At the r²SCAN level, Au₂Ca₃Pb₃ in P6̄2m shows an enthalpy of formation of -0.66 eV atom⁻¹.
According to r²SCAN, ordered Ta₁.₅Nb₁.₅Pt in R32 has a calculated VBM–CBM gap of 0.00 eV.
At the r²SCAN+U shifted to the HSE06 gap level, Br₆KTl₂U in R3 shows a refractive index in the long-wavelength limit of 1.85, an ion-clamped dielectric constant of 3.42, a 589 nm refractive index of 1.91, a long-wavelength Δn of 0.022, a birefringence value (Δn) at λ = 589 nm of 0.024 and an Abbe number Vd of 16.
At the r²SCAN level, BF₆NaSn in P1 shows a hole effective mass at 6° from the a axis of 1.8 m_e and a hole effective mass at 9° from the b axis of 3.1 m_e.
At the r²SCAN level, FePt₄ in R3̄m shows a total magnetic moment per atom of 0.81 μ_B/atom.
At the r²SCAN level, Au₆GeMg in I4/mmm shows a principal EFG component Vzz at the Mg site of -0.84 ×10²¹ V/m², a quadrupole asymmetry parameter for magnesium of 0.00, a magnitude of the Mg quadrupole coupling constant of 4.07 MHz, a max. NQR freq. (Mg) of 1.22 MHz, a principal EFG component Vzz at the Ge site of -3.26 ×10²¹ V/m² and a quadrupole asymmetry parameter for germanium of 0.00.
According to r²SCAN, Bi₂F₈KLi in P1̄ has a mean Bader atomic volume of potassium of 17.7 Å3, a mean Bader atomic volume of lithium of 3.9 Å3, a mean Bader atomic volume of bismuth of 17.0 Å3 and a mean Bader atomic volume of fluorine of 15.8 Å3.
According to HSE, CdCl₈Li₂U in P2/m has a calculated direct gap Eg^dir of 3.15 eV.